Calculated properties

[transition-state theory on HSE06-D3(BJ)//r²SCAN+rVV10] methylated amorphous SiO2 (a model of SiOCH), with 2.8 Si-CH3 and 1.4 OH per nm², dicarbonyl(cyclopentadienyl)(ethyl)ruthenium adsorbed on a full inhibitor layer of acetic acid (bound by AcOH + OH* → C2H3O2* + H2O; 0.7 per nm²), 1.45 nm² cell (remark: not checked against measurements; one patch of a glass that a learned potential made; the slab may have a lower form; with estimated vibrations): 150 °C rate constant for desorption as the intact molecule, as log10(k/s⁻¹) = 11.3, 250 °C rate constant for desorption as the intact molecule, as log10(k/s⁻¹) = 12.6
[transition-state theory on ωB97M-V//r²SCAN+rVV10] a-Al2O3 with an OH site density of 7.2 sites/nm², inhibitor layer of octylphosphonic acid (bound by OctPO3H2 → OctPO3H2*), in-plane cell area 1.11 nm², areal density of 0.9 molecules/nm² (remark: r2SCAN+rVV10 missed its lab check on layers' densities and losses; one patch of a glass that a learned potential made; some protons have moved; the slab has a lower form): 150 °C rate constant for desorption as the intact molecule, as log10(k/s⁻¹) = -8.9, 250 °C rate constant for desorption as the intact molecule, as log10(k/s⁻¹) = -2.9, 350 °C rate constant for desorption as the intact molecule, as log10(k/s⁻¹) = 1.2, 450 °C rate constant for desorption as the intact molecule, as log10(k/s⁻¹) = 4.2